Computed values

Crystal; Symmetry; System; Method; Theoretical band-gap energy [eV]; measured
NbAu₆Zn; P4/mmm, tetragonal; -; MS-B86bl; 0.00; -
NbCoCuIn; F-43m; (110) surface, 10.8 Å film; DFT-HSE06; 0.00; -
Ti₅AlSb₂(101) surface; I4/mcm, tetragonal; 6.9 Å thick; HISS; 0.00; -
Y₂Ir₃Ga(101̄0) surface; P6₃/mmc, hexagonal; 14.2 Å thick; HISS; 0.00; -
Nb₆CN₂(101̄0) surface; P3̄1m, trigonal; 4.6 Å thick; rev-vdW-DF2; 0.00; -
Sc₆ZnTe₂(101̄0) surface; P6̄2m, hexagonal; 13.3 Å thick; r²SCAN+SOC; 0.00; -
PdNi3; C2/m; (010) surface, 5.2 Å film; DFT-HSE06; 0.00; -
ZrAuGa; Pnma; (110) surface, 3.4 Å film; DFT-HSE06; 0.00; -
LaRhAgGa₂(100) surface; P4/nmm, tetragonal; 8.6 Å thick; DFT-PBEsol; 0.00; -
TaCo₃(0001) surface; P6₃/mmc, hexagonal; 8.2 Å thick; HSEsol; 0.00; -
SrRhGe₃; I4mm, tetragonal; -; r²SCAN+SOC; 0.00; -
Ti₄WCo₃; P4/mmm, tetragonal; -; DFT-PBEsol; 0.00; -
Ag5Cu; Amm2; -; HISS; 0.00; -
Cd3HgSe2S2; Amm2; -; vdW-DF3-opt1; 0.15; -
AgCdInSe₃(010) surface; Cm, monoclinic; 4.3 Å thick; HSE12s; 2.44; -
AuAgCu₂(110) surface; Pmmm, orthorhombic; 4.4 Å thick; DFT-HSE06; 0.00; -
Be₂Zn₃SSe₄(010) surface; Cm, monoclinic; 5.7 Å thick; DFT-HSE06; 3.00; -
SrRh2Ga2; P4/nmm; (100) surface, 8.7 Å film; r²SCAN+SOC; 0.00; -
NbFeNiGa(100) surface; I4̄m2, tetragonal; 5.8 Å thick; DFT-HSE06; 0.00; -
Ba2Pd6CuP; R-3m; -; DFT-HSE06; 0.00; -
TiBi₂(010) surface; Fddd, orthorhombic; 5.1 Å thick; DFT-HSE06; 0.00; -
Ga₄PBiSb₂; P4̄2m, tetragonal; -; DFT (LDA); 0.00; -
Ti₂NbMo₃(010) surface; Amm2, orthorhombic; 4.4 Å thick; HISS; 0.00; -
ZrSHCl; R3m, rhombohedral; -; HSE06+D3; 3.05; -
In₃Te(112̄0) surface; R3̄m, rhombohedral; 8.2 Å thick; DFT-HSE06; 0.00; -
LaAgCu; -; (110) film, about 8 Å thick (on the ordered crystal's own axes), with Y for the outermost La; DFT-HSE06; 0.00; -
Sc₅HfN₆(010) surface; C2/m, monoclinic; 14.2 Å thick; DFT-HSE06; 0.00; -
Cu₂HgSiSe₂Te₂; Fmm2, orthorhombic; -; DFT (LDA); 0.00; -
Y5GeTe4; I4/m; (001) surface, 12.0 Å film; DFT-HSE06; 0.00; -
Ru₃Ir₂NiAl₂; P4/mmm, tetragonal; -; DFT-HSE06; 0.00; -
LaCo₂P₂; P4/nmm, tetragonal; -; DFT-HSE06; 0.00; LaCo2P2 (I4/mmm): band gap = 0 eV (a metal, no gap)
Au3Ag2Sn3; P63/mcm; -; DFT-PBEsol; 0.00; -